Simulation summary

| Formula | Symmetry | Case | Theory | Mean atomic volume [Å³ per atom] |
|---|---|---|---|---|
| orthorhombic Ag₂GaAlO₄ | Pnnm, orthorhombic | - | DFT (r2SCAN) | 11.5 |
| Ru2O5 | Pbam | - | DFT (r2SCAN) | 11.5 |
| trigonal CrRu₃Si₂ | P3̄m1, trigonal | - | DFT (r2SCAN) | 12.6 |
| orthorhombic Be₄NiO₅ | Pca2₁, orthorhombic | - | r2SCAN+U | 7.5 |
| orthorhombic HfAg₃ | Pmmn, orthorhombic | - | DFT (r2SCAN) | 17.9 |
| rhombohedral Na₆Cd₂O₂(O₂)₃ | R3m, rhombohedral | - | r2SCAN+rVV10 | 12.3 |
| orthorhombic LaPtNbO₆ | Pna2₁, orthorhombic | - | DFT (r2SCAN) | 12.9 |
| NbP2Se7 | Cccm | no spin | r2SCAN+rVV10 | 24.8 |
| tetragonal Sr₂Y₂CP₂ | P4/nmm, tetragonal | - | r2SCAN+rVV10 | 28.4 |
| Mg19Al2V6O28 | R3 | - | r2SCAN+U | 9.6 |
| Na4CdOF4 | I4/mmm | - | DFT (r2SCAN) | 12.3 |
| orthorhombic Y₂SnSe₄ | Cmc2₁, orthorhombic | - | r2SCAN+rVV10 | 27.5 |
| triclinic La₂ZnRhSe₆ | P1, triclinic | - | r2SCAN+rVV10 | 24.0 |
| trigonal Ti₆Fe₇Zn₅ | P3̄m1, trigonal | - | DFT (r2SCAN) | 13.9 |
| monoclinic ScAlNb₂Te₆ | Cm, monoclinic | - | r2SCAN+rVV10 | 28.5 |
| tetragonal Pd₅Si₂F₂ | I4/mmm, tetragonal | - | DFT (r2SCAN) | 14.9 |
| Be3Bi2P4 | P21/m | - | r2SCAN+rVV10 | 19.1 |
| NiZrWN4 | I4/mcm | - | DFT (r2SCAN) | 11.2 |
| orthorhombic La₂Ge₂VN₅ | Cmc2₁, orthorhombic | NM calculation | DFT (r2SCAN) | 17.1 |
| CaCoCH | P42/mmc | - | DFT (r2SCAN) | 11.6 |
| tetragonal CuMg₄O₅ | I4/m, tetragonal | - | r2SCAN+U | 9.3 |
| monoclinic ZnBe₄Te₅ | P2₁, monoclinic | - | r2SCAN+rVV10 | 23.4 |
| rhombohedral Fe₁₁O₁₆ | R3̄m, rhombohedral | - | r2SCAN+U | 10.9 |
| monoclinic Rb₃Fe₂GaO₆ | P2₁, monoclinic | - | DFT (r2SCAN) | 16.8 |